First-principles data

| formula | space group | system | theory | remark | theoretical bandgap [eV] | measured |
|---|---|---|---|---|---|---|
| monoclinic intermetallic Sc$_2$CoCuGa$_2$ | P2$_1$/m | - | DFT (PBE) | - | 0.00 | - |
| Tl2AuBr3 | R-3 | - | r2SCAN+rVV10 | - | 1.92 | - |
| orthorhombic KNaZnGe (potassium sodium zinc germanide) | Pmmn | - | HSE06 hybrid DFT | - | 0.41 | - |
| tetragonal MgZn$_2$Se$_3$ (magnesium zinc selenide) | I-4m2 | - | an optimally tuned hybrid with spin-orbit coupling | - | 3.44 | - |
| monoclinic Ga$_2$P$_3$H$_3$ | Cc | - | HSE06 hybrid DFT | - | 2.67 | - |
| BaH2 | P42/mnm | - | HSE06 hybrid DFT | - | 2.95 | - |
| tetragonal lithium hydride | P4$_2$/mnm | - | DFT (PBE) | - | 3.04 | - |
| orthorhombic K$_2$LiGaAs$_2$ (potassium lithium gallium arsenide) | Ibam | - | HSE06 hybrid DFT | - | 1.85 | - |
| LaGe2 | P-3m1 | - | DFT (PBE) | - | 0.00 | LaGe2 (phase not stated): band gap 0 eV (a metal, no gap) |
| Ba2Pt2Ge | C2/c | no spin | DFT (PBE) | - | 0.00 | - |
| cubic Ra$_2$PdTeO$_6$ | Fm-3m | - | HSE06 hybrid DFT | - | 1.43 | - |
| monoclinic SrCuTeO$_4$ | Cc | - | r2SCAN+rVV10 | - | 1.14 | - |
| orthorhombic MnZnGe$_2$As$_4$ | P222$_1$ | - | r2SCAN meta-GGA | - | 0.87 | - |
| rhombohedral CsYZnTe$_3$ (cesium yttrium zinc telluride) | R3m | - | an optimally tuned hybrid with spin-orbit coupling | - | 2.03 | - |
| α-sodium ferrite | R-3m | - | r2SCAN+U+rVV10 | - | 1.92 | - |
| tetragonal YOsCl (yttrium osmium chloride) | P4/nmm | - | DFT (PBE) | - | 0.00 | - |
| tetragonal rubidium tetrachloroferrate(III) | I4$_1$/a | - | r2SCAN+rVV10 | - | 2.34 | - |
| 6H-rubidium trichloromanganate | - | - | HSE06 hybrid DFT | - | 5.50 | - |
| GdMnAu2 | Fm-3m | - | r2SCAN meta-GGA | - | 0.00 | - |
| monoclinic Ba$_2$SnOS$_3$ | P2$_1$/m | - | HSE06 hybrid DFT | - | 3.59 | - |
| ErPtIn | P-62m | - | DFT (PBE) | 4f levels left out | 0.00 | - |
| rhombohedral Mg$_5$CdS$_6$ (magnesium cadmium sulfide) | R3 | - | r2SCANh | - | 4.16 | - |
| orthorhombic CsMnHfSbTe$_2$ | Cmcm | - | HSE06 hybrid DFT | - | 0.31 | - |
| monoclinic Sr$_2$CuAlO$_4$ (strontium copper aluminum oxide) | P2$_1$/m | - | HSE06 hybrid DFT | - | 2.83 | - |
| Al4O5Cl2 | Immm | - | HSE06+D3 | - | 5.92 | - |
| rhombohedral NaBiTe$_2$ (sodium bismuth telluride) | R-3m | - | HSE06 hybrid DFT | - | 1.62 | - |
| trigonal SmCrTeO$_6$ | P-31c | - | HSE06 hybrid DFT | 4f levels left out | 4.58 | - |
| triclinic Y$_2$B$_4$O$_8$(C$_2$O$_4$) | P-1 | - | HSE06 hybrid DFT | - | 5.05 | - |
| Bi2AlI5 | P21/m | - | HSE06 hybrid DFT | - | 1.59 | - |
| triclinic Hf$_2$TeBr$_6$ | P-1 | - | r2SCAN+rVV10 | - | 2.00 | - |
| rhombohedral MgTi(BO$_3$)$_2$ | R-3 | - | HSE06 hybrid DFT | - | 4.69 | - |
| ScVPd2Sn2 | I-42d | - | r2SCAN meta-GGA | - | 0.68 | - |